Simulation summary

compound & symmetry & functional & remark & heat of formation [eV per atom] \\
\hline
Ca2ScIn3O8 & Cm, no. 8 & LDA & doubtful: it includes the strain energy of another functional's geometry & -2.7 \\